Computed values

Within r2SCAN+rVV10 on rescaled r2SCAN geometries, interstitial oxygen (O<sub>i</sub>) in hexagonal Ta<sub>5</sub>N<sub>6</sub> (P6<sub>3</sub>/mcm) (H<sub>2</sub>O/H<sub>2</sub> atmosphere at 1 bar per gas, in the absence of compound formation) (remark: not checked against measurements; the real crystal is probably full of vacancies, unlike this ideal one) is found to have a log10 of the solubility in O atoms per host atom (100 °C) of -41.9, a log10 of the solubility in O atoms per host atom (400 °C) of -24.3 and a log10 of the solubility in O atoms per host atom (800 °C) of -16.1.

Within r2SCAN + T-matrix and Boltzmann transport, interstitial iron (Fe<sub>i</sub>) in zincblende Ge<sub>0.5</sub>Si<sub>0.5</sub> (ordered host, defect charge +1, spin moment 3 μ<sub>B</sub> per defect, carrier scattering of phonons omitted, defect density 1E20/cm³, 300 K, single-mode RTA) (remark: this method missed its lab check on dopants that give free carriers; leaves out scattering by the defect's spin or reorientation; rough, as its electronic state depends on the k-points; the real, disordered material conducts heat much less well) is found to have a phonon frequency (below which 50% of the heat is carried) of 1.5 THz and a phonon mean free path (below which 50% of the heat is carried) of 710 nm.

Tin on a lattice site (Sn<sub>Ta</sub>) in alpha-Ta was studied in DFT-PBEsol (remark: this method missed its lab check), where its isotropic principal value of the elastic dipole (positive if it expands the crystal) equals 3.9 eV.

Aluminum-site iridium (Ir<sub>Al</sub>) in Y<sub>3</sub>Al<sub>5</sub>O<sub>12</sub> garnet (Wyckoff 16a site, 6-fold coordinated by O, mean neighbour distance 1.92 Å) was studied in r2SCAN with HSE06 band edges (remark: a further charge may be stable; the carriers may be the host's own; a charge may not be stable), where its highest stable charge equals 3 e and its lowest stable charge equals -4 e.

a short-circuited Mo(110)/ZrO<sub>2</sub>(001)/Mo(110) capacitor with a polar Pca2_1 film (8 cation planes thick, bcc Mo strained to fit the film, abrupt single-domain model, polarization counted from cubic fluorite, with 1/2 O removed for each outermost cation at its top interface, polarized toward the top interface, at the interface that the polarization points away from) was studied in r2SCAN+rVV10 (remark: not checked against measurements), where its distance from the film's outermost cations to the electrode's first plane equals 2.78 Å, its buckling of the electrode's first plane equals 0.28 Å, its Bader charge of the nearer half of the electrode equals 3.01 e/nm², its mean Bader charge of the film's outermost O equals -1.25 e and its greatest height of the film's O beyond its outermost cations equals 1.49 Å.

The cadmium–fluorine complex (Cd<sub>Ga</sub>–F<sub>N</sub>) in α-GaN (ground-state structure at each charge state q) was studied in DFT-HSE06 (remark: not checked against measurements), where its change in formation energy at a hydrostatic volume change of -1.5% (charge -1, Fermi level at the valence band top) equals 228 meV, its change in formation energy at a hydrostatic volume change of +1.5% (charge -1, Fermi level at the valence band top) equals -232 meV, its change in formation energy at -2% biaxial strain in the (001) plane (charge -1, Fermi level at the valence band top) equals 98 meV, its change in formation energy at -1% strain under uniaxial stress along [100] in the most favourable orientation (charge -1, Fermi level at the valence band top) equals -31 meV and its change in formation energy at +1% strain under uniaxial stress along [100] in the most favourable orientation (charge -1, Fermi level at the valence band top) equals -87 meV.

Within DFT-r2SCAN, CdTe (F-43m) with Cu on 3.12% of the Cd sites (4.5×10²⁰ cm⁻³) (periodic array of neutral dopants, at the undoped r2SCAN+rVV10 lattice) (remark: not checked against measurements) is found to have a mean linear lattice strain if the cell were freed of -0.364 %, a linear lattice strain per dopant density of -8.07 Å³ and a calculated change in the band gap from the dopants' lattice strain alone of 0.035 eV.

An O atom (bonded to 3 Ga; 3.82 Å from the defect) at an O vacancy holding one H (charge +1; as H on metal; the missing O was bonded to 3 Ga; nearest metals Ga at 1.6 Å, Ga at 2.0 Å, Ga at 3.0 Å, Ga at 3.1 Å and Zn at 3.3 Å) in amorphous Ga-Zn oxide (Ga:Zn = 5:1) was studied in DFT-r2SCAN (remark: such values missed their lab check; a learned potential made the glass; includes a lasting rearrangement of the glass), where its quadrupole coupling C_Q of ¹⁷O equals 5.99 MHz and its field-gradient asymmetry η equals 0.30.

An O atom (bonded to 1 In and 2 Ga; 3.99 Å from the defect) at an O vacancy holding one H (charge -1; as H on metal; the missing O was bonded to 1 In and 3 Zn; nearest metals In at 1.6 Å, Zn at 2.0 Å, Zn at 2.0 Å, Zn at 2.2 Å and Zn at 3.1 Å) in amorphous indium gallium zinc oxide with an atomic ratio of In:Ga:Zn = 2:1:3 was studied in DFT-r2SCAN (remark: such values missed their lab check; a learned potential made the glass; it may ionize in a larger cell; metals trap two of the electrons, and in HSE06 such forms are almost never as stable as charge +1), where its quadrupole coupling C_Q of ¹⁷O equals 4.81 MHz and its field-gradient asymmetry η equals 0.10.

Within G0W0@ωB97X-D3(BJ)//ωB97X-D3(BJ), gaseous WCl5(NEt2) (name: pentachloro(diethylamido)tungsten) (remark: not checked against measurements) is found to have a binding energy of occupied level 13 (counted from the highest, with levels of like energy grouped) of 14.4 eV, a binding energy of occupied level 14 (counted from the highest, with levels of like energy grouped) of 14.4 eV, a binding energy of occupied level 15 (counted from the highest, with levels of like energy grouped) of 14.7 eV, a binding energy of occupied level 16 (counted from the highest, with levels of like energy grouped) of 15.4 eV, a binding energy of occupied level 17 (counted from the highest, with levels of like energy grouped) of 15.4 eV and a binding energy of occupied level 18 (counted from the highest, with levels of like energy grouped) of 17.1 eV.

Within DFT-r2SCAN, Al on Ge's site next to P on Ge's site in diamond-cubic Ge (Fd-3m) (at the measured lattice, charge 0, C3v symmetry, local vibrational mode: the 2nd highest of 3, 2-fold degenerate) is found to have a share of the mode's kinetic energy (on the defect's Al) of 0.73, a share of the mode's kinetic energy (on a Ge 2.45 Å from the defect's Al, the highest in share of 3 such) of 0.07, a share of the mode's kinetic energy (on a Ge 2.45 Å from the defect's Al, the 2nd highest in share of 3 such) of 0.07, a share of the mode's kinetic energy (on a Ge 2.45 Å from the defect's Al, the 3rd highest in share of 3 such) of 0.07 and a share of the mode's kinetic energy (on the defect's P) of 0.04.

The band of the symmetric C-H stretch of CH3 bonded to In (2 modes per cell) at the reacting site after the step O-H* + InMe3 → O-InMe2* + CH4 on hydroxylated (-111) face of monoclinic-phase HfO<sub>2</sub> with singly coordinated OH at 2.3 nm⁻² and bridging OH at 2.3 nm⁻² (1.3 nm² supercell) was studied in DFT-PBEsol (remark: not checked against measurements; another conformer than in r2SCAN+rVV10; noisy force constants; the product may have lower forms), where its infrared intensity (per cell, field normal to the surface) equals 5.6 km/mol.

Within RPBE//rev-vdW-DF2, SiH<sub>3</sub>N(CH<sub>3</sub>)<sub>2</sub>(ads) → N(CH<sub>3</sub>)<sub>2</sub>(ads) + SiH<sub>3</sub>(ads) on CoSi(100) (Co/Si termination, Co precoverage 20.5 nm⁻²) (1.17 nm² surface supercell) (remark: only an estimate, as no saddle converged; a reactant or product has no intact minimum) is found to have an energy of the transition state relative to the gas-phase reactant of -0.42 eV and an energy of the transition state less that on the clean surface, both relative to the gas of -0.67 eV.

Aluminum-site zinc (Zn<sub>Al</sub>) in tetragonal ordered Ga<sub>0.5</sub>Al<sub>0.5</sub>Sb (P-4m2) (chemically ordered alloy) was studied in DD-RSH-CAM (remark: this method missed its lab check), where its highest stable charge equals 0.00 e and its lowest stable charge equals -1 e.

Within r2SCAN+rVV10 on rev-vdW-DF2 geometries, an ordered monolayer of the phosphonic acid C18H39O3P (R-PO(OH)2 → RPO3H* + ½ H2, R = octadecyl) on bare CoSi2(111), ending in a Si-Co-Si trilayer (4.1 molecules/nm², 2 per cell) (remark: not checked against measurements) is found to have a work function of the uncoated surface of 5.34 eV.

Within DFT-HSE06, the fluorine–vacancy complex (F<sub>O</sub>–V<sub>O</sub>) in A-type La<sub>2</sub>O<sub>3</sub> (charge -1, spin 1, on the O site with 6 La at a mean 2.73 Å and the O site with 4 La at a mean 2.39 Å, about Cs symmetry, nucleus: La with 5 O at 2.31 to 2.84 Å and 1 F at 2.95 Å, 3.81 Å from the atom with the most spin, mean of 2 alike) (remark: hardly checked against measurements for such a metal; the orbital term is left out, and may be large; the isotropic part lacks core polarization) is found to have a principal ¹³⁹La hyperfine value (smallest in size) of 2.41 MHz, a principal ¹³⁹La hyperfine value (middle in size) of 20.2 MHz and a principal ¹³⁹La hyperfine value (largest in size) of 30.8 MHz.

Within rev-vdW-DF2, Si<sub>2</sub>H<sub>6</sub>(ads) → 2 SiH<sub>3</sub>(ads) on Rh(211) with 5.6 preadsorbed Cl atoms per nm² (1.07 nm² surface supercell) (remark: not checked against measurements; an adsorbed state may be short-lived; only a state on top of the layer, and a chemisorbed one may have been missed; it may split as it lands) is found to have a reaction energy (each species adsorbed separately) of -3.98 eV.

A Ga atom (bonded to 4 O; 3.50 Å from the defect) at an O vacancy (charge +2; the missing O was bonded to 1 In and 2 Zn; nearest metals Zn at 2.0 Å, In at 2.0 Å, Zn at 2.1 Å, Ga at 3.5 Å and In at 3.7 Å) in amorphous indium gallium zinc oxide with an atomic ratio of In:Ga:Zn = 1:2:1 was studied in HSE06 on r2SCAN geometries (remark: such values missed their lab check; a learned potential made the glass; includes a lasting rearrangement of the glass; the sign means little, as η is near 1), where its quadrupole coupling C_Q of ⁷¹Ga equals 19.6 MHz.

An O atom (neighbours Ga at 1.80 Å (which has 4 O), Zn at 1.91 Å (4 O), Zn at 1.91 Å (4 O); 3.32 Å from the defect) at an O vacancy (charge +2; the missing O was bonded to 1 Ga and 2 Zn; nearest metals Zn at 2.5 Å, Zn at 2.5 Å, Ga at 2.8 Å, Ga at 3.1 Å and Ga at 3.4 Å) in Ga-Zn-O in the amorphous phase (Ga:Zn at. ratio 1:1) was studied in r2SCAN ΔSCF (remark: not checked against measurements; a learned potential made the glass; includes a lasting rearrangement of the glass; without the cell's charged background, about 0.2 eV higher per unit of positive charge), where its core-level O 1s binding-energy shift (relative to its element's mean in the defect-free film) equals -0.28 eV.

An O atom (bonded to 1 Ga and 2 Zn; to 1 In, 1 Ga and 2 Zn without the defect; 3.49 Å from the defect) at interstitial H (charge -1; as a hydroxyl; nearest metals Zn at 2.3 Å, Zn at 2.4 Å, Ga at 2.6 Å, Zn at 2.6 Å and In at 3.0 Å) in amorphous indium gallium zinc oxide with an atomic ratio of In:Ga:Zn = 1:3:6 was studied in LAK on r2SCAN geometries (remark: such values missed their lab check; a learned potential made the glass; metals trap two of the electrons, and in HSE06 such forms are almost never as stable as charge +1; includes a lasting rearrangement of the glass), where its quadrupole coupling C_Q of ¹⁷O equals 4.26 MHz.

Within r2SCAN on HSE06 geometries, the calcium–vacancy complex (Ca<sub>Al</sub>–V<sub>Al</sub>) in α-Al<sub>2</sub>O<sub>3</sub> (spin-1/2 center with charge -3 and roughly C1 symmetry) is found to have a net spin on all the Al atoms of 0.00 electrons, a net spin on all the Ca atoms of 0.01 electrons and a net spin on all the O atoms of 0.99 electrons.

Within DD-PBE0 on HSE06 geometries, the magnesium–magnesium complex (Mg<sub>Al</sub>–Mg<sub>Al</sub>) in wurtzite AlN (charge +1, spin 3/2, about C1 symmetry, nucleus: N with 3 Al at 1.90 to 1.94 Å and 1 Mg at 2.13 Å, 3.46 Å from the atom with the most spin) is found to have an isotropic ¹⁴N hyperfine coupling a of 5.01 MHz, an axial ¹⁴N hyperfine coupling b (A∥ = a + 2b) of 10.3 MHz, a quadrupole coupling eQVzz/h of ¹⁴N of 5.19 MHz and a net spin on the atom (in its Voronoi cell) of 0.649 electrons.

Within DFT-HSE06, hafnium-site rhodium (Rh<sub>Hf</sub>) in ordered Hf<sub>0.5</sub>Zr<sub>0.5</sub>O<sub>2</sub> (Pc) (polar orthorhombic phase, Hf and Zr in alternate (001) planes, charge +1, spin 1, about C1 symmetry, nucleus: O with 1 Rh at 1.80 Å, 1 Hf at 2.48 Å and 1 Zr at 2.51 Å, 1.8 Å from the atom with the most spin) is found to have an isotropic ¹⁷O hyperfine coupling a of -24.7 MHz, an axial ¹⁷O hyperfine coupling b (A∥ = a + 2b) of 25.1 MHz, a quadrupole coupling eQVzz/h of ¹⁷O of 2.80 MHz, a field-gradient asymmetry η of 0.57, a net spin on the atom (in its Voronoi cell) of 0.614 electrons and a net s spin on the atom (in its PAW sphere) of 0.010 electrons.

Within HSE06//r2SCAN+rVV10, the removal of one surface atom as ZrBr4(g) on structurally rearranged, initially clean (001) face of monoclinic ZrO<sub>2</sub> that has adsorbed 11.2 HBr molecules per square nanometer (surface unit cell of 1.07 nm²) (remark: not checked against measurements; a rebuilt layer, which a real surface needn't reach; an upper bound) is found to have a removal energy (at the easiest site found, with any ligands taken from the surface) of 0.40 eV.